Computed values

hydroxylated α-Al<sub>2</sub>O<sub>3</sub>(0001) (5.1 terminal OH/nm², 5.1 bridging OH/nm²), surface O atom (bonded to Al, and to Si of the adsorbate; 0.1 Å below the adsorbate-free surface's top heavy atom) beside the adsorbed product of the step O-H* + SiH(NMe2)3 → O-SiH(NMe2)2* + HNMe2, coverage 0.73 per nm²; r2SCAN on r2SCAN+rVV10 geometries (remark: the product may have lower forms); Bader effective charge of oxygen in the ground state: -1.62 e; net Bader charge of the core-ionized oxygen atom, core-hole charge included: -0.89 e
alpha-quartz silica, substitutional Ge on the Si site complexed with Li in an interstitial position, charge +1, atom: O with 1 Si at 1.64 Å, 1 Ge at 1.77 Å and 1 Li at 1.93 Å, 1.8 Å from the defect; r2SCAN meta-GGA; ground-state partial charge on oxygen from Bader analysis: -1.49 e; Bader charge difference Δq of O (defective minus pristine crystal): 0.14 e
amorphous HfO2 with 6.7 OH per nm², surface O atom (bonded to H and Hf, and to Al of the adsorbate; donating an H bond to O; level with the adsorbate-free surface's top heavy atom) beside reacted Al(NMe2)3 (turned into C6H19AlN3 (with H from the slab, on Hf and O)), coverage 0.84 per nm²; r2SCAN on r2SCAN+rVV10 geometries (remark: one small patch, and a learned potential made the glass; other products may be lower); Bader effective charge of oxygen in the ground state: -1.49 e; net Bader charge of the core-ionized oxygen atom, core-hole charge included: -0.86 e
A-lanthanum oxide, substitutional Al on the La site complexed with H in an interstitial position, charge +1; r2SCAN meta-GGA; Bader charge on a single O atom at 1.5 Å from the defect centre: -1.53 e; Bader charge on a single O atom at 1.6 Å from the defect centre: -1.53 e; Bader charge on a single O atom at 2.2 Å from the defect centre: -1.41 e; Bader charge on a single O atom at 2.7 Å from the defect centre: -1.53 e; Bader charge on a single O atom at 2.8 Å from the defect centre: -1.49 e; mean Bader charge on 2 La atoms at 3.2 Å from the defect centre: 2.10 e